Computed values

Calculations on V_O with added Cl near the a-HfO2/a-In2O3 interface (depth in a-In2O3 = 2.4 Å, relative to interface 1) with HISS (remark: one site in one model; a lower structure may be missing; includes a wider rearrangement of the stack; not checked against measurements) yield a passivation reaction energy at the midgap Fermi level of amorphous In2O3, chemical potential set by Cl2 molecules (negative if exothermic) of 0.81 eV and an energy change on passivation from HCl, evolving 1/2 H2, with the Fermi level at midgap of amorphous In2O3 (exothermic < 0) of 1.82 eV.
With HSE06, we obtain for V_O with added Cl near the a-HfO2/a-InGa3Zn2O8 interface (depth in a-HfO2 = 0.2 Å, relative to interface 1) (remark: one site in one model; includes a wider rearrangement of the stack; a lower structure may be missing; not checked against measurements) a passivation reaction energy at the midgap Fermi level of amorphous InGa3Zn2O8, chemical potential set by Cl2 molecules (negative if exothermic) of 0.60 eV and an energy change on passivation from HCl, evolving 1/2 H2, with the Fermi level at midgap of amorphous InGa3Zn2O8 (exothermic < 0) of 1.58 eV.
Calculations on a Si dangling-bond site (backing atoms Si, Si, O) with incorporated chlorine in the vicinity of the interface of HfO2 with (001)-oriented Si (interface 1 (HfO2 on the upper Si(001) face), 0.5 Å into the Si) with HISS (remark: one site in one model; the site was built around H, so may be tight; a lower structure may be missing; the passivant also bonds to other atoms; not checked against measurements) yield a passivation reaction energy referenced to molecular Cl2 (EF at Si mid-gap, negative = exothermic) of -2.66 eV and an energy of the passivation reaction consuming HCl and liberating 1/2 H2, for a Fermi level in the middle of the Si gap (negative values exothermic) of -1.64 eV.
Calculations on V_O with added Cl near the a-HfO2/a-In3GaZn2O8 interface (depth in a-HfO2 = 0.1 Å, relative to interface 1) with HSE06 (remark: one site in one model; a lower structure may be missing; not checked against measurements) yield a passivation reaction energy at the midgap Fermi level of amorphous In3GaZn2O8, chemical potential set by Cl2 molecules (negative if exothermic) of 0.53 eV and an energy change on passivation from HCl, evolving 1/2 H2, with the Fermi level at midgap of amorphous In3GaZn2O8 (exothermic < 0) of 1.50 eV.